Simulation summary

| Crystal | Symmetry | Method | Result |
|---|---|---|---|
| Ag3Sb | Pm-3m | LDA | electronic DOS in a window of about ±0.2 eV centered on the Fermi energy 0.282 states/eV per atom |
| Ru2Si | P63/mmc | r²SCAN | electronic DOS in a window of about ±0.2 eV centered on the Fermi energy 0.877 states/eV per atom; spin polarisation near the Fermi level -47.28 %; max. atomic spin moment ms 1.050 Bohr magnetons |